DFT results

MoBe in Cmcm, (041) surface by DFT-r2SCAN -> work function 4.5 eV
CSbSm3 in Pm-3m by DFT-r2SCAN -> mass density 7.80 g/cm^3, energy above the convex hull of competing phases 83 meV atom⁻¹, DOS at the Fermi level 0.54 per eV per atom